Relaxed structures from a DFT study of the aqueous cleavage of the Si-Ge bond of Si(OH)3-GeH3 (a cluster model of SiGe) by HF with H3O⁺; 3 further explicit waters, its parts already together

They can include metastable forms and fragments. Learned potentials proposed many of the starting structures.

The reactants' complex (1 F, 1 Ge, 16 H, 7 O and 1 Si atoms, charge +1, singlet), relaxed in B3LYP-D4 in a continuum of water:
26
pbc="F F F"
O 1.068 -1.348 0.025
Si 0.512 -0.34 1.225
O 1.567 0.904 1.488
O -0.77 0.431 0.534
Ge -0.016 -1.555 3.206
F 0.002 0.634 -3.312
O -2.58 -1.086 -0.813
O -0.252 2.169 -1.426
O 2.043 2.807 -0.493
O -0.352 -1.454 -2.239
H 1.734 -2.027 0.218
H 2.317 0.77 2.089
H -0.538 1.565 -0.677
H 1.221 -2.325 3.702
H -0.487 -0.589 4.308
H -1.142 -2.56 2.898
H 0.272 -1.479 -1.458
H -3.32 -0.608 -1.22
H -2.975 -1.863 -0.383
H -1.498 -0.119 0.143
H -0.128 1.55 -2.261
H 0.673 2.511 -1.132
H 1.996 2.201 0.282
H 2.095 3.702 -0.121
H -0.181 -0.494 -2.762
H -1.26 -1.398 -1.822

The products' complex (1 F, 1 Ge, 16 H, 7 O and 1 Si atoms, charge +1, singlet), relaxed in B3LYP-D4 in a continuum of water:
26
pbc="F F F"
O 2.519 -0.593 0.827
Si 1.602 0.734 0.819
O 1.374 1.172 -0.745
O 0.233 0.651 1.671
Ge -1.87 3.377 0.024
F 2.474 1.878 1.534
O -0.528 -2.242 -0.817
O 0.67 -0.815 -2.525
O -1.94 -0.484 0.511
O 1.299 -3.023 0.894
H 2.107 -1.49 0.882
H 0.857 1.971 -0.938
H -0.583 0.25 1.278
H -2.16 2.237 -0.971
H -2.322 2.959 1.432
H -2.631 4.64 -0.414
H 0.953 -3.282 1.765
H -0.018 -1.689 -1.54
H -1.125 -1.595 -0.316
H -0.358 3.669 0.033
H 1.454 -1.24 -2.909
H 1.009 -0.061 -1.989
H -2.624 -0.832 1.107
H -2.39 0.169 -0.053
H 0.155 -2.589 -0.158
H 1.845 -3.771 0.598

The reactants' complex (1 F, 1 Ge, 16 H, 7 O and 1 Si atoms, charge +1, singlet), relaxed in B3LYP-D4 in a continuum of water:
26
pbc="F F F"
O 1.379 -1.154 0.438
Si 0.554 -0.305 1.609
O 0.2 -1.441 2.745
O -0.778 0.282 0.854
Ge 1.779 1.557 2.444
F 0.942 1.798 -2.39
O -2.564 -1.374 -0.273
O -0.606 2.455 -0.717
O -1.231 -1.616 -2.657
O 1.067 -0.758 -2.124
H 2.156 -1.683 0.68
H -0.158 -1.164 3.603
H -0.706 1.679 -0.1
H 3.148 1.095 2.978
H 2.005 2.582 1.316
H 1.006 2.24 3.588
H 1.049 0.238 -2.26
H -2.676 -2.207 0.216
H -3.457 -0.998 -0.341
H -1.46 -0.337 0.469
H 0.26 2.121 -1.634
H -0.255 3.182 -0.176
H -1.764 -1.594 -1.824
H -1.226 -2.543 -2.945
H 0.114 -1.133 -2.358
H 1.222 -0.921 -1.139

An intermediate (1 F, 1 Ge, 16 H, 7 O and 1 Si atoms, charge +1, singlet), relaxed in B3LYP-D4 in a continuum of water:
26
pbc="F F F"
O -0.213 0.371 -0.563
Si 1.126 -0.035 0.595
O 2.049 -0.593 -0.729
O 1.294 1.602 0.979
Ge -0.316 -1.497 1.828
F 2.427 -0.452 1.669
O -0.855 3.113 1.694
O -2.232 1.487 0.361
O -1.24 -1.691 -2.027
O 1.16 -2.006 -2.628
H 0.067 0.938 -1.303
H 1.35 -1.599 -3.492
H 0 2.667 1.454
H -1.76 -1.606 1.287
H 0.263 -2.931 1.853
H -0.421 -1.051 3.306
H -0.799 4.009 1.326
H -1.78 2.249 0.918
H 2.937 -0.896 -0.479
H -1.589 -2.41 -1.476
H -2.751 1.895 -0.354
H -1.398 0.971 -0.074
H 2.019 1.774 1.6
H -1.03 -0.949 -1.404
H 1.576 -1.405 -1.885
H 0.115 -1.956 -2.455

An intermediate (1 F, 1 Ge, 16 H, 7 O and 1 Si atoms, charge +1, singlet), relaxed in B3LYP-D4 in a continuum of water:
26
pbc="F F F"
O -1.533 0.021 0.702
Si -1.992 -1.067 -0.407
O -2.895 -2.298 0.121
O -0.655 -1.708 -1.104
Ge 0.355 -1.142 2.993
F -2.801 -0.231 -1.513
O 1.429 -0.213 -1.673
O 0.109 1.918 -2.457
O 2.162 0.837 0.592
O -0.085 2.112 0.162
H -0.983 -0.355 1.515
H -3.762 -2.151 0.531
H -0.714 -2.517 -1.639
H 0.65 -2.693 3.179
H 0.398 -0.762 4.535
H 1.888 -0.746 2.711
H -0.072 2.175 -0.846
H 0.681 -0.856 -1.456
H 0.979 0.589 -2.095
H 1.805 0.119 -0.788
H 0.555 2.613 -2.97
H -0.723 1.731 -2.925
H 3.031 1.268 0.656
H 2.076 0.252 1.381
H 0.827 1.749 0.414
H -0.728 1.354 0.382

An intermediate (1 F, 1 Ge, 16 H, 7 O and 1 Si atoms, charge +1, singlet), relaxed in B3LYP-D4 in a continuum of water:
26
pbc="F F F"
O 0.88 -0.253 -0.416
Si 1.14 -0.159 1.516
O -0.44 0.44 1.609
O 2.334 0.931 1.117
Ge 1.504 -2.523 1.484
F 1.379 -0.011 3.198
O -2.359 0.223 -0.074
O -1.191 -1.764 -1.346
O -2.059 2.161 -1.672
O 0.688 2.087 -1.706
H 0.833 0.617 -0.907
H -0.741 0.631 2.512
H 2.794 1.305 1.884
H 1.523 -3.134 2.901
H 2.857 -2.858 0.817
H 0.414 -3.261 0.674
H 0.164 -0.835 -0.78
H -2.281 1.039 -0.719
H -2.079 -0.584 -0.603
H -1.618 0.334 0.626
H -1.21 -2.655 -0.96
H -1.307 -1.883 -2.303
H -1.077 2.252 -1.73
H -2.386 3.008 -1.33
H 1.108 2.096 -2.583
H 1.13 2.795 -1.207
